First-principles data

Cmcm ScGe2(010) on P42/mnm GeO2(100) by r²SCAN+rVV10 with HSE06 band edges (remark: this method failed a lab check: a barrier's change between two metals on one substrate) => Schottky barrier height for electrons -0.18 eV, Schottky barrier height for holes 3.93 eV
WS2 on MgPSe3 by HSE06 with r²SCAN's spin-orbit shift => calculated bandgap of the bottom layer 3.039 eV, calculated bandgap of the top layer 2.044 eV
1L-ZrSe3/1L-GaS by r²SCAN+rVV10 with HSE06 band edges (remark: this method failed a lab check: barrier for holes) => valence band offset ΔE_v (positive if lower in the top layer) -1.043 eV
film of Pt(111) on BaSO4(100) (baryte type) by r²SCAN+rVV10 (remark: this method failed a lab check: a work of adhesion's change between two substrates) => ideal work of separation 0.54 J/m2, adhesion energy W_ad (capped at twice the metal's surface energy) 0.54 J/m2, equilibrium contact angle 138 deg
monoclinic ScNbO4(010) on a rhombohedral Ge4As2Te7(0001) substrate by r²SCAN+rVV10 => ideal work of separation 0.34 J/m2, shortest distance across the interface 3.11 angstrom, interface dipole Δ 0.35 eV
AlYO3/GaAs heterojunction by dielectric-dependent PBE0 (remark: a learned potential made the glass; this method failed its lab check) => calculated insulator bandgap E_g 6.418 eV
rhombohedral Bi4Se3(0001) on a rhombohedral GeTe(11-20) substrate by r²SCAN+rVV10 (remark: this method failed a lab check: work of separation) => ideal work of separation 0.39 J/m2
P21/m MoTe2(001) on Fm-3m PrN(100) by r²SCAN+rVV10 => shortest distance across the interface 3.31 angstrom, interface dipole Δ 1.48 eV
film of In(101) on MgGa2O4(001) (spinel type) by r²SCAN+rVV10 with HSE06 band edges => Schottky barrier height for electrons 0.96 eV
single-layer MoTe2 on a NiSi2(111) electrode by r²SCAN+rVV10 => energy per unit area to separate the interface into unrelaxed slabs 0.457 J/m2, interface distance d 3.045 angstrom, WF of the contact 4.491 eV, shift of the vacuum level caused by the 2D overlayer -0.210 eV
crystalline HfTaN2–HfSiO4 interface, interfacial oxygen 7 nm⁻² by r²SCAN with HSE06 band edges (remark: a learned potential made the glass; doubtful) => Schottky barrier height for holes 4.008 eV
RuAl(110) on B-ended VB2(0001) (aluminium diboride structure) by r²SCAN+rVV10 => ideal work of separation 4.44 J/m2, adhesion energy W_ad (capped at twice the metal's surface energy) 4.44 J/m2, equilibrium contact angle 50 deg, interface spacing 1.79 angstrom
Mg0.3125Zn0.6875O/Mg0.375Cd0.125Zn0.5O heterostructure on a (0001) Mg0.0625Zn0.9375O substrate by HSE06 + spin-orbit coupling => conduction band offset ΔE_c (positive if lower in the first layer) -0.246 eV, calculated bandgap of the first layer 3.148 eV, calculated bandgap of the second layer 2.979 eV
film of Al(001) on B-ended ScB2(0001) (aluminium diboride type) by r²SCAN+rVV10 => ideal work of separation 4.11 J/m2, adhesion energy W_ad (capped at twice the metal's surface energy) 2.39 J/m2, equilibrium contact angle 0 deg, interface spacing 1.71 angstrom
amorphous Ta0.8Zr0.2O2.4 on InAs by r²SCAN with hybrid band edges (remark: a learned potential made the glass; this method failed its lab check) => conduction-edge offset (insulator minus the semiconductor) 2.699 eV, valence-edge offset (barrier for holes from the semiconductor into the insulator) 2.628 eV
cubic SrTiO3(110) on a tetragonal ScVO4(101) substrate by r²SCAN+rVV10 => ideal work of separation 1.20 J/m2, shortest distance across the interface 2.04 angstrom, interface dipole Δ 0.35 eV